Calculated properties

Calculations on a (01-13)-oriented surface of trigonal Cu2SiC2O2F6 in P-3 with r2SCAN+U+rVV10 yield an E_surf of 0.2 J m-2.
With perturbation theory (r2SCAN), we obtain for tetragonal cesium gallium telluride (CsGa5Te8) in I-4m2 (temperature: 600, bands: hse06, carriers: holes, doping: 19) a high-frequency dielectric constant ε∞ used in the AMSET calculation of 8.3.
Calculations on Na3Li2Cu3Ti4O12 in P-62m with r2SCAN+U, of the electrons alone, at long wavelengths yield a refractive index anisotropy (Δn) of 0.298 and a refractive index n of 2.222.
Calculations on triclinic Cs5NiO6 in P1 with r2SCAN+U yield a K0 of 27 GPa.
With phonons alone in PBEsol, at 300 K, we obtain for rhombohedral V5Ti2C4N3 in R-3m an electron mean free path λ (300 K) of 4.9 nm.
With HSE06, we obtain for hexagonal K3BSe3 in P6_3/m a total magnetic moment per atom of 0.0 μB per atom.
With r2SCAN+U, we obtain for trigonal barium strontium copper oxide (BaSrCu12O8) in P3_121 a ΔHf of -1.0 eV per atom.
With r²SCAN, we obtain for RbSrSb in P4/nmm a volume per atom of 46 Å3/atom.